Simulation summary

[r2SCAN meta-GGA] La9AlSn2 (P4/mmm), Pb substituting for Sn, 1 in 4: a = 5.033 Å, lattice constant c = 15.12 Å, average nearest-neighbor distance at the 12-coordinate dopant site = 3.591 Å, volume change per atom = 0.355 %
[DFT (PBEsol)] orthorhombic ordered Sn0.5Ge0.5O2 (#47), (001) facet, 9.8 Å thick: E_surf = 1.07 J m⁻²
[r2SCAN+rVV10] FeMn2Pd2Ni3 (P2/m) (remark: not the ground state): magnetic moment = 1.73 μB per atom
[N12] rhombohedral Ca3Cu7Mg2 intermetallic (#166): average volume per atom = 17.7 Å³/atom
[DFT (PBEsol)] rhombohedral Zr2W2C3 (zirconium tungsten carbide) (#166), (11-20) facet, 7.8 Å thick (remark: doubtful: the cells may differ in a second way, such as a distortion that only some of them made, so their differences needn't come from the stated change): E_surf = 3.23 J m⁻²
[DFT (PBEsol)] TiCr2 (Fd-3m), Mn substituting for Cr, 1 in 16: energy of substitution = -0.46 eV
[DFT-LDA] monoclinic W2V2S5Te3 (#6), neutral W-on-vanadium antisite defect (W_V) (5-fold site), 24-atom simulation cell, with respect to the elemental phases (remark: doubtful: it includes the strain energy of another functional's geometry): energy of formation = 0.32 eV
[DFT (PBEsol)] trigonal Ta2NbFe8Ga intermetallic (#156), neutral missing Fe atom (v_Fe) (site 4 of 4), 36-atom simulation cell (remark: doubtful: the cells may be in different spin or electronic states, so their differences needn't come from the stated change): DOS within ~0.4 eV of EF = 1.098 states/eV per atom, net magnetic moment of the simulation cell (spin only) = 0.019 μB, largest on-site spin moment = 1.295 μB
[PET-OMAD-S (machine-learned potential)] orthorhombic Rh2InP (rhodium indium phosphide) (#59): average volume per atom = 16.0 Å³/atom
[HSE06 hybrid DFT] orthorhombic Cs2MgPb intermetallic (#63), neutral missing Pb atom (v_Pb), 32-atom simulation cell (remark: doubtful: a hybrid seldom loses a moment, so this one has probably kept a false state from its start): net magnetic moment of the simulation cell (spin only) = 0.000 μB, largest on-site spin moment = 0.000 μB
[HSE12s] cubic ThS2 (thorium sulfide) (#225), (311) facet, 11.9 Å thick: calculated band-gap energy = 2.99 eV
[DFT (PBEsol)] tetragonal La2ScTe2S2 (#139): DOS within ~0.4 eV of EF = 0.652 states/eV per atom
[DFT (PBEsol)] hexagonal Mg2Ga intermetallic (#194), Ca replacing Mg (Ca_Mg), 1 of 36 replaced: energy of substitution = -0.94 eV
[r2SCAN meta-GGA] CrB-type YSi: DOS within ~0.4 eV of EF = 0.495 states/eV per atom
[AM05] trigonal BaCaCu2Si2 (barium calcium copper silicide) (#164), Bi replacing Si (Bi_Si), 1 of 8 replaced (remark: doubtful: it includes the strain energy of another functional's geometry): energy of substitution = -0.26 eV
[r2SCAN meta-GGA] cubic Ba4S3O (#215): average electron effective mass = 0.42 m₀
[Stillinger-Weber (force field)] rhombohedral Cd2Zn2S3Te (#160), (11-20) facet, 10.1 Å thick: E_surf = 0.75 J m⁻²
[HSE06 hybrid DFT] monoclinic W7Mo5 intermetallic (#12), (100) facet, 6.7 Å thick (remark: doubtful: it includes the strain energy of another functional's geometry): E_surf = 3.62 J m⁻²
[N12] orthorhombic Zr2PtPd intermetallic (#31): ΔHf = -0.83 eV atom⁻¹
[r2SCAN meta-GGA] rhombohedral MoAl5 intermetallic (#167), Fe replacing Al (Fe_Al) (next to 9 Al and 3 Mo), 10% Fe-doped: DOS within ~0.4 eV of EF = 0.373 states/eV per atom, spin polarization ratio near the Fermi energy = -12.28 %, net magnetic moment of the simulation cell (spin only) = 3.535 μB, largest on-site spin moment = 2.810 μB
[PET-OMat-S (machine-learned potential)] Hf6FeIn2 (P-62m), Ag substituting for In, 1 in 6: energy of substitution = 0.72 eV
[DFT (PBEsol)] tetragonal Ni9Zn2Sb (nickel zinc antimonide) (#123), neutral missing Ni atom (v_Ni) (site 2 of 4), 48-atom simulation cell: DOS within ~0.4 eV of EF = 1.098 states/eV per atom, spin polarization ratio near the Fermi energy = -27.24 %, net magnetic moment of the simulation cell (spin only) = 8.647 μB, largest on-site spin moment = 0.490 μB
[r2SCAN+rVV10] NbO2 (P21/c), (001) surface, 10.1 Å film: E_vac − E_VBM = 4.80 eV
[SG4] monoclinic Ag5Cu6Al intermetallic (#8) (remark: doubtful): DOS within ~0.4 eV of EF = 0.281 states/eV per atom